cubic strontium titanate (Pm-3m), on the lattice of BaTiO3 / HSEsol / theoretical electronic band gap 3.0 eV [expt.: unstrained SrTiO3 (Pm-3m): band gap 3.2 eV (bulk)]